ClO$_{2}$F in Cm by r2SCAN+rVV10 => density ρ 2.26 g cm⁻³, atomisation energy per atom 2.28 eV/atom
BeAs2O6 in I-42m by DFT-r2SCAN => density ρ 2.75 g cm⁻³, energy above the convex hull of competing phases 17 meV/atom, atomisation energy per atom 4.57 eV/atom
BaEuZn$_{2}$Si$_{2}$ in P$\bar{3}$m1 by DFT-r2SCAN => density ρ 5.41 g cm⁻³, energy above the convex hull of competing phases 3 meV/atom, atomisation energy per atom 3.27 eV/atom, N(E$_{F}$) 0.42 per eV per atom
IF in C2/c by DFT-r2SCAN => magnetic moment per atom 0.00 μ_B/atom